First-principles data

Crystal; Space group; System; Functional; Average DOS within approximately ±0.4 eV of the Fermi level [states/eV per atom]
PdAu3; Pmm2; neutral Au vacancy (site 1 of 3), 32-atom cell; DFT-HSE06; 0.256
Mo1 S3 Se1 Ta1; R3m; arsenic incorporated on the selenium sublattice, 1 out of 4; HSE06+D3(BJ); 0.424